Calculated properties

formula	symmetry	system	functional	result	experiment
Al₃Au₈Zn₂	Cmmm	-	r²SCAN	color coordinate L* 91; a* value 0.00; CIE b* 5; C*ab 5	-
54R-zinc(II) sulfide	R3m	-	HSE06+SOC	density of states effective mass for electrons 0.20 m₀; Nc at 300 K 2.3e+18 cm⁻³; effective mass of holes 1.3 m₀; hole effective mass along the lightest direction 1.2 m₀; largest principal hole effective mass 1.7 m₀; effective hole mass for density of states calculations 1.4 m₀	ZnS (wurtzite, P63mc): hole mass = 0.6 m_e
As₂Au₂La	Cmcm	-	r²SCAN	R at λ = 450 nm 49 %; R at λ = 550 nm 49 %; R at λ = 633 nm 53 %; R at λ = 650 nm 52 %	-
CSc₂SnZr	P4/mmm	119Sn Mössbauer effect	r²SCAN	Sn isomer shift δ (vs. CaSnO₃ or SnO₂) 1.57 mm/s; quadrupole splitting (QS) at the Sn site -0.02 mm/s; EFG tensor eigenvalue Vzz for Sn 0.28 ×10²¹ V/m²; asymmetry parameter η of the Sn EFG tensor 0.00	-
Cl₆Cs₂FeK	Fm3̄m	-	r2SCAN+U+rVV10	mean atoms-in-molecules (AIM) basin volume for Cs 39.2 Å^3; mean atoms-in-molecules (AIM) basin volume for K 18.8 Å^3; mean atoms-in-molecules (AIM) basin volume for Fe 9.0 Å^3; mean atoms-in-molecules (AIM) basin volume for Cl 32.4 Å^3	-
Hf₂TaTe₆	C2/m	-	r2SCAN+rVV10	average interband ε₂ between 800 and 2500 nm 13	-
La₂NiP₂Pd	P6̄m2	-	r²SCAN	ε″ (interband, 3 eV) 9.6; ε″ (interband, 5 eV) 7.3	-
Mg2CdSb2	P3m1	-	r2SCAN+rVV10	energy above the convex hull 10 meV per atom; energy of cohesion 2.45 eV per atom; density 5.15 g/cm3; formation enthalpy with spin-orbit coupling -0.340 eV per atom	-
Br₇Cs₂KTl₂	I4/mmm	-	HSE	calculated band gap including spin-orbit coupling 0.00 eV	-
Ba₂BiO₁₁V₃	P2₁/c	-	r²SCAN	bulk modulus B 57 GPa	-
Au₅BaIn₂	Immm	-	r²SCAN	5p-projected electron count per Ba site in the occupied bands 6.0; band center ε_5p − EF of occupied Ba states -13.67 eV; 5d-projected electron count per Au site in the occupied bands 9.7; band center ε_5d − EF of occupied Au states -4.41 eV; 5s-projected electron count per In site in the occupied bands 1.5; band center ε_5s − EF of occupied In states -5.59 eV	-
AsCeNSn	R3̄m	-	r2SCAN+rVV10	ab-plane effective electron mass 17 m₀; electron effective mass along c 19 m₀	-